Computed values

r²SCAN+rVV10 predicts that TiTe$_{2}$ (0001) (P$\bar{3}$m1) grown on LaTe (100) (Fm$\bar{3}$m) has a separation work of 1.12 J m⁻², a shortest film–substrate distance of 3.15 Å and a Φ(TiTe$_{2}$) − Φ(LaTe) of 2.24 eV.

r²SCAN+rVV10 with HSE06 band edges predicts that the GaS/PdS$_{2}$ vdW heterojunction (remark: this method failed a lab check: barrier for holes) has an E$_{v}$(PdS$_{2}$) - E$_{v}$(GaS) of 0.649 eV.